DFT results

| crystal | space group | case | method | energy relative to the unstrained structure [meV per atom] | ⟨σ_∥⟩ (tension positive) [GPa] |
|---|---|---|---|---|---|
| ordered InP0.75As0.25 | #160 | +1% biaxial strain parallel to (0001) | PET-OMAD-S (machine-learned potential) | 2.015 | 1.247 |